| formula | symmetry | case | theory | density of electronic states g(E) within roughly 0.4 eV on either side of the Fermi level [states/eV per atom] |
|---|---|---|---|---|
| TaRh | Pmma | - | AM05 | 0.824 |
| Ti4CoNiAl5 | Pm | -3% biaxial strain in the (010) plane, other dimensions held | TM | 0.567 |
| Y3Ga3Zn2N2 | R-3m | - | HSE06 | 0.308 |
| Sn3NbS3Se5 | P3m1 | - | r²SCAN+rVV10 | 0.203 |